Calculations on an O atom (of a hydroxyl; neighbours Ga at 1.96 Å (which has 4 O), Zn at 2.03 Å (4 O), In at 2.48 Å (5 O); H at 0.983 Å; 0.98 Å from the defect) at interstitial H (charge -1; as a hydroxyl; nearest metals Zn at 2.3 Å, Ga at 2.4 Å, Zn at 2.6 Å, Ga at 2.7 Å and Zn at 2.7 Å) in amorphous-phase InGaZnO4 with r2SCAN meta-GGA (remark: not checked against measurements; a learned potential made the glass; the structure isn't a minimum in HSE06; it may ionize in a larger cell; metals trap two of the electrons, and in HSE06 such forms are almost never as stable as charge +1; includes a lasting rearrangement of the glass; without the cell's charged background, about 0.2 eV higher per unit of positive charge; with the core hole its sign may differ) yield an initial-state O 1s binding-energy shift (relative to its element's mean in the defect-free film) of 1.11 eV and an initial-state O 1s binding-energy shift (relative to the same atom without the defect) of 1.20 eV.